Simulation summary

Nb2V3Ru (space group No. 65) was studied in PBEsol, where its optical reflectivity at a wavelength of 589 nm equals 61.88 %, its n(193 nm) equals 0.917 and its extinction coefficient at 193 nm equals 2.516.
Within PBEsol, a rubidium atom occupying a potassium lattice site in tetragonal In₂KClBr₂ (space group I4/mmm) (sublattice concentration 1/5) is found to have an optical reflectivity at a wavelength of 589 nm of 21.99 %, a n(589 nm) of 2.716, an extinction coefficient at 589 nm of 0.341, a n(193 nm) of 1.512 and an extinction coefficient at 193 nm of 1.179.
A gallium atom occupying a silicon lattice site (GaSi) in GeSiN2O (space group No. 9) (25% Ga) was studied in SCAN, where its optical reflectivity at a wavelength of 589 nm equals 7.939 %, its n(589 nm) equals 1.776, its extinction coefficient at 589 nm equals 0.100, its n(193 nm) equals 2.334 and its extinction coefficient at 193 nm equals 0.510.
Within r2SCAN, PdNi2AuIn6 (space group No. 6) is found to have an optical reflectivity at a wavelength of 589 nm of 57.42 %, a n(589 nm) of 3.484, an extinction coefficient at 589 nm of 3.553, a n(193 nm) of 0.940 and an extinction coefficient at 193 nm of 1.972.
Within r2SCAN, substitutional selenium (SeC) in cubic diamond (carbon) (1 in 54) (remark: doubtful: the moment doesn't fit the electron count, so bands are partly filled on this k-mesh) is found to have an optical reflectivity at a wavelength of 589 nm of 4.080 %, a n(589 nm) of 1.156, an extinction coefficient at 589 nm of 0.415, a n(193 nm) of 2.894 and an extinction coefficient at 193 nm of 0.386.
Y2AlCoIr2 (space group C2/m) was studied in r2SCAN, where its optical reflectivity at a wavelength of 589 nm equals 57.90 %, its n(589 nm) equals 3.036, its extinction coefficient at 589 nm equals 3.543, its n(193 nm) equals 1.388 and its extinction coefficient at 193 nm equals 1.875.
An iron atom occupying a tungsten lattice site (FeW) in tetragonal tungstia (space group No. 129) (25% Fe) was studied in PBEsol (remark: doubtful: two programs disagree under PBEsol), where its optical reflectivity at a wavelength of 589 nm equals 23.80 %, its n(589 nm) equals 2.426, its extinction coefficient at 589 nm equals 0.999, its n(193 nm) equals 0.634 and its extinction coefficient at 193 nm equals 1.367.
Within HSE06, ordered Zn0.5Cd0.5Se (space group No. 31) (remark: doubtful: the k-mesh, or the interpolation on it, may be too coarse) is found to have an optical reflectivity at a wavelength of 589 nm of 19.85 %, a n(589 nm) of 2.606 and an extinction coefficient at 589 nm of 0.049.
Ba3SrSnS5 (space group No. 8) was studied in PBEsol (remark: doubtful), where its optical reflectivity at a wavelength of 589 nm equals 18.75 %, its n(589 nm) equals 2.527 and its extinction coefficient at 589 nm equals 0.021.
Within PBEsol, Ti3Fe2Cu (space group No. 123) is found to have an optical reflectivity at a wavelength of 589 nm of 55.11 %, an extinction coefficient at 589 nm of 3.265 and a n(193 nm) of 0.782.
PtAg3 (space group No. 221) was studied in PBEsol, where its optical reflectivity at a wavelength of 589 nm equals 61.82 %, its n(589 nm) equals 1.940, its extinction coefficient at 589 nm equals 3.418, its n(193 nm) equals 1.200 and its extinction coefficient at 193 nm equals 1.316.
Within OFR2, Sc3Fe2RuSi3 (space group No. 38) is found to have an optical reflectivity at a wavelength of 589 nm of 49.76 %, a n(589 nm) of 4.087, an extinction coefficient at 589 nm of 2.581, a n(193 nm) of 1.770 and an extinction coefficient at 193 nm of 2.091.
Within HSE06+BSE, Ag2AlBS4 (space group No. 5) is found to have an optical reflectivity at a wavelength of 589 nm of 21.45 % and a n(589 nm) of 2.725.
Sn4Ge6S2Te5Se3 (space group Pm) was studied in LDA, where its optical reflectivity at a wavelength of 589 nm equals 71.27 %, its n(589 nm) equals 4.260, its extinction coefficient at 589 nm equals 5.625, its n(193 nm) equals 1.109 and its extinction coefficient at 193 nm equals 2.062.
Hf2AuSi2 (space group P4/mbm) was studied in PBEsol, where its optical reflectivity at a wavelength of 589 nm equals 49.26 %, its n(589 nm) equals 3.783, its extinction coefficient at 589 nm equals 2.635, its n(193 nm) equals 1.880 and its extinction coefficient at 193 nm equals 2.505.
Within PBEsol, Sc2Pd2Pt2Zn3 (space group Cm) is found to have an optical reflectivity at a wavelength of 589 nm of 55.37 %, a n(589 nm) of 2.600, an extinction coefficient at 589 nm of 3.216, a n(193 nm) of 1.493 and an extinction coefficient at 193 nm of 2.199.